Simulation summary

| Compound | Space group | Case | Functional | Surface formation energy [J m⁻²] |
|---|---|---|---|---|
| CoGa | P2_1 | (010) surface plane | r²SCAN | 1.53 |
| Mn2Ga3 | P4_132 | (100) surface plane | r²SCAN | 1.15 |